First-principles data

crystal; symmetry; theory; remark; energy relative to the P-6m2 ordering with 0% unlike pairs [meV/atom]
MoSeTe; P-3m1; MACE-MPA-0 (machine-learned potential); doubtful: it includes the strain energy of another functional's geometry; 2.611
WSSe; P-3m1; PBE+D3(BJ); -; -2.065